Simulation summary

ordered W$_{0.5}$Mo$_{0.5}$(010) surface (space group Cmme), 6.7-Å-thick slab; DFT-r2SCAN; work function 4.81 eV